Relaxed structures from a DFT study of these cases:
- C on Si's site with added H near the interface of SiO2 on the polar faces of 4H-SiC
- C on Si's site near the interface of SiO2 on the polar faces of 4H-SiC

They can include metastable forms and reference structures, such as a clean host or a free molecule. Learned potentials proposed many of the starting structures, and made any amorphous part.

A periodic cell (C92H9O63Si119, charge -1), relaxed in r2SCAN:
283
Lattice="11.0972 0 0 -0.4268 11.089 0 -0.8096 0.6209 25.9901" pbc="T T T"
C 4.08 4.643 0.502
C 4.95 1.637 0.645
C 3.194 7.626 0.61
C 1.905 2.401 0.738
C 0.985 5.312 0.749
C 6.183 6.867 0.702
C 8.298 9.032 0.711
C 2.337 10.566 0.746
C 10.868 0.115 0.763
C 7.979 1.039 0.753
C 10.03 3.046 0.805
C 7.052 3.891 0.78
C 9.199 6.069 0.832
C 0.198 8.292 0.802
C 5.327 9.82 0.792
Si 3.643 2.906 1.234
Si 2.771 5.861 1.175
Si 5.759 5.135 1.297
Si 4.897 8.087 1.336
Si 1.918 8.816 1.329
Si 7.057 10.319 1.3
Si 1.481 0.681 1.362
Si 6.613 2.175 1.355
Si 0.624 3.585 1.394
Si 8.753 4.317 1.406
Si 7.876 7.328 1.374
Si 10.009 9.505 1.398
Si 4.05 11.044 1.365
Si 9.65 1.353 1.521
Si -0.216 6.6 1.463
C 2.765 5.849 3.124
C 1.493 0.705 3.219
C 6.611 2.15 3.238
C 3.642 2.911 3.156
C 5.749 5.118 3.194
C 4.898 8.071 3.213
C 1.94 8.795 3.193
C 7.064 10.306 3.218
C 4.052 11.039 3.24
C 0.63 3.621 3.268
C 8.749 4.353 3.273
C -0.222 6.595 3.321
C 7.903 7.33 3.257
C 10.051 9.536 3.275
C 9.614 1.366 3.361
Si 5.329 3.393 3.842
Si 2.356 4.133 3.82
Si 4.462 6.345 3.824
Si 6.19 0.425 3.867
Si 3.202 1.188 3.857
Si 0.23 1.896 3.921
Si 8.317 2.62 3.899
Si 10.456 4.86 3.901
Si 7.458 5.6 3.863
Si 1.511 7.089 3.852
Si 6.603 8.566 3.852
Si 3.622 9.307 3.869
Si 0.71 10.058 3.878
Si 9.601 7.862 3.953
Si 8.773 10.709 3.962
C 0.972 10.141 5.632
C 5.343 3.395 5.742
C 2.352 4.137 5.732
C 4.462 6.338 5.728
C 1.505 7.097 5.744
C 6.593 8.544 5.747
C 6.185 0.417 5.755
C 3.243 1.235 5.756
C 0.219 1.902 5.791
C 8.325 2.593 5.776
C 10.442 4.892 5.775
C 7.454 5.586 5.752
C 3.683 9.287 5.759
C 9.534 7.939 5.873
C 8.75 10.606 5.878
H -0.459 9.718 6.173
Si 1.956 8.839 6.347
Si 1.546 0.677 6.358
Si 9.613 1.324 6.39
Si 6.6 2.132 6.374
Si 3.642 2.921 6.381
Si 0.641 3.643 6.373
Si 8.74 4.347 6.372
Si 5.74 5.114 6.36
Si 2.76 5.856 6.374
Si -0.225 6.654 6.378
Si 7.854 7.32 6.383
Si 4.907 8.055 6.374
Si 7 10.256 6.41
Si 4.046 11.031 6.374
C 9.643 9.424 6.542
C 9.892 9.498 8.146
C 5.714 5.105 8.247
C -0.227 6.579 8.247
C 1.468 0.666 8.266
C 9.564 1.385 8.256
C 6.573 2.123 8.26
C 3.606 2.89 8.284
C 0.634 3.63 8.254
C 8.723 4.349 8.251
C 2.747 5.842 8.277
C 7.827 7.312 8.257
C 4.871 8.055 8.274
C 1.891 8.803 8.257
C 6.976 10.271 8.301
C 4.02 11.021 8.28
Si 10.032 3.098 8.842
Si 6.981 3.853 8.836
Si 9.145 6.111 8.824
Si 0.155 8.32 8.828
Si -0.689 11.229 8.833
Si 7.859 0.906 8.908
Si 4.87 1.649 8.929
Si 1.895 2.392 8.906
Si 4.019 4.608 8.915
Si 1.04 5.349 8.901
Si 6.139 6.82 8.898
Si 3.163 7.57 8.904
Si 8.25 9.03 8.904
Si 5.28 9.779 8.922
Si 2.312 10.522 8.892
C 10.036 3.089 10.708
C 6.968 3.844 10.691
C 9.142 6.114 10.676
C 0.162 8.307 10.749
C 7.859 0.915 10.824
C 1.889 2.404 10.821
C 4.02 4.607 10.827
C 1.034 5.342 10.816
C 6.142 6.822 10.797
C 3.169 7.566 10.819
C 8.267 9.036 10.803
C 5.285 9.779 10.831
C 2.311 10.523 10.791
C -0.688 11.25 10.756
C 4.864 1.647 10.866
Si 8.717 4.348 11.1
Si 1.449 0.665 11.386
Si 9.574 1.411 11.428
Si 6.589 2.158 11.447
Si 0.588 3.618 11.447
Si 5.752 5.086 11.394
Si -0.277 6.567 11.377
Si 7.86 7.292 11.392
Si 1.868 8.8 11.396
Si 9.988 9.536 11.381
Si 6.997 10.273 11.44
Si 3.582 2.896 11.492
Si 2.745 5.842 11.451
Si 4.877 8.056 11.463
Si 4 10.994 11.473
C 8.721 4.334 12.827
C 1.454 0.671 13.254
C 5.797 5.073 13.279
C -0.303 6.535 13.29
C 7.881 7.264 13.294
C 1.854 8.793 13.282
C 9.995 9.554 13.259
C 7 10.275 13.334
C 9.569 1.444 13.421
C 6.602 2.17 13.387
C 0.549 3.622 13.41
C 2.764 5.855 13.364
C 4.898 8.05 13.413
C 3.999 10.976 13.401
C 3.564 2.915 13.462
Si 10.18 4.791 13.847
Si 7.619 5.431 13.804
Si 9.578 7.812 13.846
Si 8.342 2.871 13.878
Si 4.534 6.293 13.927
Si 1.4 7.071 13.891
Si 0.596 10.041 13.877
Si 8.711 10.773 13.925
Si 6.149 0.423 13.965
Si 3.141 1.142 13.954
Si 0.207 1.868 13.984
Si 5.329 3.405 13.965
Si 2.23 4.19 14.042
Si 6.642 8.522 13.969
Si 3.533 9.212 14.025
C 8.708 4.4 15.152
H 1.24 7.146 15.34
O 9.525 7.947 15.481
O 0.652 10.207 15.529
O 6.041 0.432 15.586
O 2.937 1.023 15.59
O 5.49 3.613 15.602
O 4.77 6.157 15.562
O 6.972 8.564 15.607
O 3.303 8.94 15.649
O 8.72 10.52 15.564
O 0.409 1.653 15.652
O 1.982 4.472 15.666
Si 8.473 9.009 16.13
Si 1.512 0.539 16.216
H 8.691 4.44 16.238
Si 5.17 4.906 16.523
Si 6.203 0.75 17.144
H 10.377 1.744 17.074
Si 2.386 5.127 17.1
O 2.429 6.744 17.101
Si 3.066 8.242 17.107
O 7.428 1.788 17.323
O 3.867 4.565 17.421
O 4.864 1.456 17.744
O 6.263 5.275 17.653
O 8.745 8.961 17.701
O 4.531 8.179 17.78
O 1.212 11.498 17.82
O 10 1.532 17.941
O 6.064 10.41 17.872
O 2.083 9.1 18.07
O 1.488 4.579 18.332
Si 8.594 2.154 18.383
O 8.715 3.776 18.52
Si 5.564 9.066 18.634
O 8.941 6.484 18.703
Si 8.381 7.992 18.937
Si 1.471 10.325 18.937
O 6.768 8.067 19.042
Si 4.542 2.213 19.145
Si 5.872 5.037 19.248
O 2.979 2.597 19.285
O 5.476 3.482 19.415
Si 8.693 5.078 19.487
O 0.058 10.014 19.646
Si 1.872 3.704 19.657
H 4.823 5.934 19.721
O 8.158 1.452 19.776
O 4.836 9.546 19.981
O 7.216 5.231 20.133
O 0.515 3.001 20.198
O 2.499 10.672 20.166
O 4.964 1.159 20.287
O 9.036 8.595 20.272
O 9.79 4.872 20.649
Si 4.052 10.763 20.675
Si 10.088 9.692 20.818
O 2.43 4.651 20.879
Si 8.666 1.167 21.28
Si -0.524 3.608 21.302
O 9.256 10.991 21.307
O 9.515 2.479 21.73
O 1.05 6.697 21.753
O -0.232 9.021 22.069
O 7.347 0.927 22.204
Si 1.656 5.25 22.182
O 4.521 10.669 22.223
O 0.41 4.221 22.498
Si 0.202 7.639 22.765
Si 5.626 11.52 23.075
O 9.975 6.8 23.217
O 2.545 5.51 23.506
O 5.231 1.576 23.829
O 1.169 7.924 24.033
O 8.853 4.462 24.12
O 4.125 3.707 24.221
O 9.783 2.039 24.322
O 5.095 5.999 24.308
O 3.965 8.194 24.26
O 6.699 8.254 24.28
O 2.402 10.122 24.321
O 8.719 10.387 24.331
O 6.171 10.651 24.306
O 0.014 11.243 24.33
O 2.639 1.588 24.357
Si 9.598 5.887 24.495
Si 3.696 5.183 24.614
Si 4.088 2.211 24.756
Si 5.344 7.52 24.827
Si 2.468 8.568 24.762
Si 7.332 9.678 24.85
Si 1.516 11.324 24.901
Si 9.648 11.631 24.897
Si 8.818 3.121 25.069
O 7.468 2.133 25.339
O -0.084 5.695 25.303
O 8.547 6.765 25.369
H 1.016 3.06 25.634
H 6.278 4.499 25.676
H -0.651 8.857 25.698
H 4.497 10.456 25.69

A periodic cell (C92H9O63Si119, net moment 1 μB), relaxed in r2SCAN:
283
Lattice="11.0972 0 0 -0.4268 11.089 0 -0.8096 0.6209 25.9901" pbc="T T T"
C 4.08 4.644 0.5
C 4.952 1.64 0.642
C 3.195 7.627 0.612
C 1.905 2.4 0.743
C 0.985 5.312 0.748
C 6.185 6.867 0.701
C 8.301 9.032 0.711
C 2.341 10.567 0.745
C 10.872 0.115 0.765
C 7.981 1.039 0.751
C 10.03 3.045 0.806
C 7.053 3.892 0.778
C 9.201 6.069 0.831
C 0.203 8.291 0.805
C 5.331 9.82 0.789
Si 3.646 2.909 1.225
Si 2.771 5.861 1.168
Si 6.615 2.177 1.348
Si 5.759 5.135 1.291
Si 4.899 8.087 1.327
Si 1.923 8.82 1.323
Si 7.06 10.32 1.292
Si 1.485 0.679 1.358
Si 0.622 3.585 1.39
Si 8.754 4.317 1.401
Si 7.877 7.328 1.369
Si 10.01 9.505 1.385
Si 4.056 11.047 1.355
Si 9.651 1.353 1.517
Si -0.215 6.599 1.461
C 2.762 5.851 3.124
C 1.502 0.697 3.228
C 6.613 2.151 3.236
C 3.642 2.913 3.153
C 5.748 5.119 3.192
C 4.899 8.07 3.209
C 1.943 8.806 3.201
C 7.068 10.305 3.218
C 4.06 11.041 3.234
C 0.63 3.619 3.268
C 8.75 4.353 3.272
C -0.221 6.597 3.325
C 7.903 7.331 3.258
C 10.052 9.535 3.272
C 9.618 1.363 3.364
Si 3.215 1.195 3.842
Si 5.331 3.394 3.838
Si 2.355 4.134 3.818
Si 4.461 6.344 3.82
Si 6.602 8.566 3.847
Si 0.691 10.052 3.84
Si 6.196 0.428 3.862
Si 0.231 1.898 3.92
Si 8.318 2.621 3.897
Si 10.454 4.859 3.9
Si 7.457 5.598 3.86
Si 1.512 7.087 3.851
Si 9.596 7.861 3.945
Si 3.636 9.308 3.853
Si 8.771 10.707 3.953
C 3.232 1.207 5.745
C 5.335 3.388 5.74
C 2.348 4.133 5.73
C 7.453 5.587 5.75
C 4.455 6.34 5.726
C 1.499 7.097 5.746
C 6.581 8.548 5.744
C 3.656 9.303 5.747
C 0.848 10.106 5.685
C 6.191 0.416 5.752
C 0.216 1.9 5.793
C 8.325 2.589 5.774
C 10.437 4.895 5.775
C 9.545 7.972 5.877
C 8.782 10.589 5.881
H -0.148 9.817 6.052
Si 1.542 0.707 6.382
Si 9.611 1.33 6.4
Si 6.599 2.132 6.378
Si 3.634 2.911 6.381
Si 0.637 3.647 6.378
Si 8.737 4.346 6.376
Si 5.734 5.112 6.361
Si 2.758 5.85 6.379
Si -0.227 6.648 6.388
Si 7.841 7.323 6.387
Si 4.891 8.057 6.372
Si 1.968 8.812 6.37
Si 6.998 10.251 6.415
Si 4.055 11.031 6.381
C 9.493 9.379 6.594
C 9.905 9.502 8.11
C 8.72 4.349 8.25
C 5.711 5.104 8.245
C -0.23 6.577 8.248
C 1.467 0.666 8.269
C 9.562 1.387 8.258
C 6.571 2.123 8.259
C 3.603 2.885 8.281
C 0.632 3.629 8.255
C 2.745 5.84 8.276
C 7.826 7.312 8.254
C 4.866 8.058 8.269
C 1.89 8.801 8.258
C 6.979 10.272 8.298
C 4.02 11.021 8.279
Si 10.029 3.101 8.849
Si 6.978 3.853 8.84
Si 9.141 6.107 8.829
Si 0.155 8.311 8.833
Si -0.693 11.236 8.838
Si 7.855 0.909 8.916
Si 4.869 1.65 8.936
Si 1.894 2.397 8.916
Si 4.017 4.605 8.918
Si 1.039 5.346 8.908
Si 6.135 6.819 8.9
Si 3.164 7.564 8.913
Si 8.244 9.028 8.903
Si 5.28 9.779 8.927
Si 2.315 10.523 8.902
C 10.034 3.088 10.709
C 6.966 3.844 10.691
C 9.14 6.112 10.675
C 0.159 8.307 10.744
C 7.858 0.916 10.824
C 1.887 2.404 10.822
C 4.017 4.606 10.825
C 1.032 5.342 10.817
C 6.14 6.823 10.794
C 3.167 7.565 10.819
C 8.269 9.037 10.796
C 5.285 9.778 10.829
C 2.31 10.522 10.791
C -0.69 11.248 10.752
C 4.862 1.647 10.866
Si 8.714 4.347 11.105
Si 1.448 0.665 11.39
Si 9.571 1.412 11.434
Si 5.75 5.086 11.398
Si -0.279 6.566 11.382
Si 7.858 7.291 11.394
Si 1.867 8.8 11.401
Si 9.987 9.537 11.385
Si 6.996 10.274 11.443
Si 6.587 2.159 11.453
Si 3.58 2.896 11.499
Si 0.586 3.618 11.455
Si 2.743 5.841 11.457
Si 4.876 8.055 11.469
Si 4 10.994 11.478
C 8.72 4.334 12.829
C 1.452 0.671 13.252
C 5.795 5.073 13.278
C -0.304 6.536 13.289
C 7.879 7.265 13.291
C 1.852 8.792 13.281
C 9.994 9.554 13.257
C 6.999 10.274 13.332
C 9.568 1.443 13.419
C 6.601 2.17 13.387
C 0.547 3.622 13.41
C 2.763 5.855 13.364
C 4.897 8.05 13.412
C 3.998 10.975 13.4
C 3.562 2.915 13.462
Si 7.617 5.431 13.806
Si 9.576 7.812 13.847
Si 8.34 2.871 13.882
Si 10.178 4.791 13.851
Si 4.533 6.293 13.93
Si 1.399 7.071 13.895
Si 0.595 10.041 13.88
Si 8.71 10.773 13.928
Si 6.148 0.422 13.969
Si 3.14 1.141 13.956
Si 0.206 1.868 13.987
Si 5.328 3.405 13.968
Si 2.228 4.191 14.047
Si 6.641 8.522 13.971
Si 3.531 9.211 14.029
C 8.706 4.401 15.153
H 1.236 7.148 15.342
O 9.523 7.948 15.479
O 0.65 10.208 15.528
O 6.04 0.431 15.586
O 2.935 1.022 15.588
O 5.491 3.615 15.602
O 4.772 6.157 15.561
O 6.972 8.563 15.605
O 3.3 8.937 15.648
O 8.719 10.519 15.562
O 0.41 1.654 15.65
O 1.977 4.474 15.666
Si 8.472 9.009 16.135
Si 1.511 0.539 16.221
H 8.689 4.442 16.24
Si 5.169 4.907 16.527
Si 6.205 0.747 17.148
H 10.379 1.748 17.081
Si 2.383 5.127 17.103
O 2.427 6.744 17.097
Si 3.065 8.24 17.111
O 7.429 1.786 17.32
O 3.864 4.563 17.418
O 4.866 1.451 17.747
O 6.263 5.276 17.654
O 8.746 8.96 17.702
O 4.531 8.178 17.778
O 1.211 11.499 17.822
O 9.999 1.528 17.944
O 6.068 10.405 17.868
O 2.081 9.102 18.068
O 1.486 4.577 18.334
Si 8.594 2.154 18.383
O 8.716 3.776 18.516
Si 5.566 9.063 18.634
O 8.944 6.484 18.702
Si 8.382 7.99 18.939
Si 1.471 10.325 18.939
O 6.769 8.063 19.042
Si 4.544 2.212 19.148
O 2.981 2.595 19.285
Si 5.874 5.036 19.252
O 5.478 3.481 19.412
Si 8.695 5.078 19.485
O 0.057 10.015 19.646
Si 1.872 3.7 19.658
H 4.823 5.933 19.724
O 8.155 1.456 19.777
O 4.84 9.546 19.98
O 7.219 5.23 20.134
O 0.517 2.996 20.203
O 2.499 10.67 20.167
O 4.965 1.159 20.292
O 9.036 8.594 20.275
O 9.792 4.87 20.648
Si 4.053 10.762 20.673
Si 10.086 9.694 20.816
O 2.43 4.649 20.88
Si 8.667 1.169 21.278
Si -0.523 3.607 21.301
O 9.255 10.992 21.309
O 9.515 2.48 21.736
O 1.054 6.701 21.754
O -0.232 9.027 22.072
O 7.351 0.926 22.209
Si 1.653 5.25 22.178
O 4.521 10.666 22.224
O 0.407 4.225 22.5
Si 0.203 7.644 22.759
Si 5.628 11.517 23.069
O 9.976 6.804 23.218
O 2.542 5.512 23.507
O 5.235 1.571 23.833
O 1.165 7.927 24.037
O 8.847 4.468 24.127
O 4.131 3.709 24.222
O 9.788 2.043 24.326
O 5.098 5.998 24.31
O 3.965 8.193 24.264
O 6.704 8.251 24.283
O 2.41 10.124 24.324
O 8.723 10.386 24.337
O 6.172 10.65 24.308
O 0.016 11.243 24.331
O 2.638 1.594 24.359
Si 9.6 5.89 24.49
Si 3.696 5.184 24.604
Si 4.092 2.212 24.748
Si 5.347 7.519 24.822
Si 2.467 8.568 24.755
Si 7.334 9.678 24.844
Si 1.52 11.326 24.894
Si 9.651 11.634 24.891
Si 8.818 3.123 25.065
O 7.471 2.132 25.341
O -0.085 5.688 25.306
O 8.557 6.774 25.372
H 1.012 3.052 25.639
H 6.278 4.501 25.674
H -0.643 8.854 25.701
H 4.505 10.456 25.687

A periodic cell (C92H9O63Si119, charge +1), relaxed in r2SCAN:
283
Lattice="11.0972 0 0 -0.4268 11.089 0 -0.8096 0.6209 25.9901" pbc="T T T"
C 4.059 4.622 0.509
C 3.169 7.613 0.632
C 7.961 1.023 0.743
C 4.932 1.623 0.651
C 0.971 5.286 0.737
C 6.161 6.851 0.705
C 8.275 9.009 0.687
C 10.851 0.096 0.76
C 1.884 2.364 0.774
C 10.012 3.026 0.805
C 7.034 3.876 0.778
C 9.186 6.053 0.82
C 0.193 8.265 0.781
C 5.301 9.803 0.78
C 2.316 10.548 0.766
Si 3.626 2.886 1.234
Si 2.754 5.841 1.169
Si 6.595 2.162 1.343
Si 5.738 5.117 1.29
Si 4.876 8.072 1.329
Si 1.894 8.806 1.344
Si 9.99 9.47 1.33
Si 7.033 10.301 1.253
Si 1.454 0.641 1.388
Si 0.605 3.564 1.387
Si 8.739 4.303 1.388
Si -0.225 6.574 1.438
Si 7.857 7.309 1.352
Si 4.034 11.032 1.359
Si 9.632 1.335 1.506
C 2.749 5.833 3.128
C 6.598 2.14 3.238
C 3.618 2.885 3.168
C 5.73 5.101 3.197
C 7.884 7.312 3.248
C 4.872 8.062 3.218
C 1.894 8.799 3.244
C 10.012 9.482 3.2
C 7.03 10.285 3.185
C 4.038 11.027 3.244
C 1.457 0.647 3.286
C 0.615 3.599 3.271
C 8.738 4.34 3.266
C -0.223 6.567 3.3
C 9.595 1.337 3.37
Si 5.309 3.378 3.841
Si 2.343 4.118 3.819
Si 7.441 5.588 3.85
Si 4.447 6.332 3.821
Si 6.582 8.553 3.834
Si 8.739 10.649 3.841
Si 6.179 0.417 3.853
Si 3.181 1.163 3.857
Si 0.207 1.891 3.92
Si 8.3 2.616 3.879
Si 10.445 4.843 3.89
Si 1.5 7.062 3.854
Si 9.595 7.814 3.906
Si 3.598 9.3 3.862
Si 0.58 9.997 3.896
H 9.938 0.252 5.746
C 6.21 0.414 5.75
C 5.312 3.379 5.745
C 2.355 4.134 5.734
C 7.456 5.626 5.743
C 4.46 6.348 5.727
C 6.585 8.575 5.737
C 3.163 1.146 5.761
C 0.211 1.943 5.809
C 8.284 2.656 5.77
C 10.439 4.887 5.772
C 1.502 7.07 5.75
C 9.64 7.956 5.833
C 3.575 9.312 5.758
C 0.423 9.96 5.83
C 8.877 10.431 5.775
Si 1.442 0.636 6.42
Si 6.573 2.141 6.39
Si 3.604 2.884 6.392
Si 0.663 3.688 6.394
Si 8.729 4.415 6.384
Si 5.733 5.122 6.365
Si 2.774 5.853 6.388
Si -0.206 6.621 6.385
Si 7.885 7.369 6.373
Si 4.869 8.074 6.374
Si 1.862 8.798 6.396
C 10.015 9.446 6.392
Si 7.038 10.261 6.415
Si 4.042 11.019 6.393
Si 9.63 1.699 6.52
C 10.007 9.525 8.067
C 5.729 5.12 8.245
C 7.859 7.339 8.236
C 1.479 0.679 8.29
C 9.573 1.418 8.29
C 6.58 2.138 8.264
C 3.612 2.891 8.286
C 0.649 3.648 8.267
C 8.733 4.373 8.254
C 2.765 5.851 8.282
C -0.208 6.587 8.25
C 4.887 8.075 8.264
C 1.909 8.804 8.276
C 7.022 10.294 8.284
C 4.04 11.029 8.284
Si 6.99 3.871 8.85
Si 9.165 6.132 8.835
Si 7.857 0.93 8.931
Si 4.879 1.66 8.949
Si 1.911 2.412 8.933
Si 10.052 3.153 8.892
Si 4.035 4.616 8.926
Si 1.063 5.366 8.926
Si 6.162 6.841 8.894
Si 3.19 7.575 8.922
Si 0.19 8.318 8.859
Si 8.314 9.053 8.86
Si 5.309 9.791 8.927
Si 2.335 10.528 8.916
Si -0.659 11.244 8.855
C 10.053 3.109 10.731
C 6.984 3.859 10.695
C 9.161 6.128 10.677
C 7.876 0.934 10.826
C 1.905 2.42 10.831
C 4.038 4.619 10.829
C 1.053 5.357 10.827
C 6.166 6.841 10.786
C 3.192 7.579 10.823
C 0.183 8.317 10.759
C 8.31 9.059 10.765
C 5.313 9.793 10.824
C 2.33 10.535 10.797
C -0.674 11.267 10.758
C 4.88 1.66 10.871
Si 8.727 4.369 11.12
Si 1.468 0.68 11.401
Si 5.77 5.105 11.403
Si -0.259 6.579 11.397
Si 7.883 7.314 11.387
Si 1.891 8.811 11.414
Si 10.013 9.551 11.393
Si 7.026 10.286 11.438
Si 9.588 1.427 11.452
Si 6.604 2.175 11.465
Si 3.6 2.911 11.512
Si 0.609 3.636 11.475
Si 2.766 5.856 11.469
Si 4.901 8.07 11.473
Si 4.023 11.007 11.486
C 8.738 4.351 12.839
C 1.471 0.685 13.257
C 5.815 5.091 13.28
C -0.286 6.549 13.297
C 7.9 7.286 13.282
C 1.873 8.806 13.288
C 10.015 9.57 13.259
C 7.022 10.287 13.324
C 9.586 1.459 13.426
C 6.62 2.186 13.392
C 0.565 3.637 13.419
C 2.783 5.869 13.371
C 4.918 8.064 13.411
C 4.018 10.988 13.402
C 3.581 2.929 13.468
Si 7.635 5.452 13.812
Si 8.356 2.889 13.894
Si 10.196 4.807 13.864
Si 4.554 6.309 13.939
Si 1.418 7.085 13.905
Si 9.595 7.829 13.853
Si 0.615 10.055 13.887
Si 8.729 10.785 13.934
Si 6.168 0.434 13.972
Si 3.159 1.154 13.965
Si 0.225 1.882 13.998
Si 5.347 3.422 13.977
Si 6.661 8.538 13.97
Si 3.551 9.223 14.038
Si 2.246 4.205 14.059
C 8.722 4.421 15.162
H 1.252 7.162 15.351
O 9.538 7.962 15.481
O 0.665 10.221 15.532
O 6.057 0.436 15.585
O 2.951 1.03 15.594
O 5.51 3.634 15.605
O 4.793 6.173 15.565
O 6.988 8.576 15.601
O 8.734 10.531 15.565
O 0.428 1.667 15.655
O 1.988 4.487 15.672
O 3.316 8.944 15.651
Si 8.486 9.021 16.142
Si 1.526 0.551 16.23
H 8.703 4.462 16.248
Si 5.184 4.922 16.537
H 10.398 1.767 17.11
Si 2.393 5.137 17.113
O 2.436 6.753 17.098
Si 3.073 8.25 17.118
Si 6.218 0.751 17.151
O 7.444 1.789 17.314
O 3.875 4.573 17.418
O 4.879 1.457 17.747
O 6.275 5.29 17.664
O 8.755 8.967 17.707
O 4.538 8.184 17.784
O 1.217 11.51 17.829
O 6.078 10.407 17.866
O 10.007 1.527 17.961
O 2.083 9.113 18.065
O 1.496 4.583 18.339
Si 8.598 2.157 18.388
O 8.72 3.779 18.516
Si 5.576 9.068 18.638
O 8.951 6.486 18.698
Si 8.389 7.991 18.942
Si 1.472 10.331 18.944
O 6.776 8.066 19.043
Si 4.555 2.218 19.148
O 2.991 2.602 19.284
Si 5.884 5.043 19.262
O 5.49 3.486 19.413
Si 8.703 5.082 19.484
Si 1.879 3.7 19.661
H 4.831 5.936 19.735
O 0.059 10.022 19.652
O 8.147 1.456 19.779
O 4.849 9.554 19.983
O 7.23 5.235 20.141
O 0.525 2.993 20.203
O 2.501 10.674 20.169
O 4.971 1.164 20.294
O 9.042 8.592 20.279
O 9.803 4.872 20.643
Si 4.054 10.767 20.669
Si 10.085 9.698 20.818
O 2.431 4.649 20.887
Si 8.661 1.17 21.278
Si -0.522 3.603 21.295
O 9.248 10.992 21.316
O 9.512 2.48 21.734
O 1.051 6.702 21.758
O -0.238 9.03 22.08
O 7.346 0.931 22.218
Si 1.645 5.248 22.178
O 4.509 10.669 22.225
O 0.401 4.222 22.503
Si 0.191 7.641 22.756
Si 5.618 11.516 23.064
O 9.965 6.794 23.211
O 2.524 5.51 23.517
O 5.225 1.559 23.849
O 8.826 4.457 24.127
O 1.136 7.916 24.053
O 4.104 3.691 24.229
O 9.772 2.03 24.321
O 5.081 5.975 24.321
O 3.935 8.169 24.278
O 6.679 8.227 24.274
O 2.395 10.11 24.349
O 8.708 10.369 24.333
O 6.155 10.637 24.302
O 0 11.224 24.337
O 2.616 1.578 24.378
Si 9.592 5.875 24.477
Si 3.674 5.168 24.605
Si 4.073 2.196 24.752
Si 5.322 7.5 24.819
Si 2.439 8.551 24.767
Si 7.313 9.656 24.82
Si 1.499 11.31 24.908
Si 9.633 11.62 24.879
Si 8.801 3.11 25.056
O 7.455 2.12 25.34
O -0.096 5.651 25.298
O 8.556 6.768 25.364
H 0.988 2.988 25.668
H 6.256 4.487 25.673
H -0.61 8.816 25.678
H 4.457 10.435 25.677
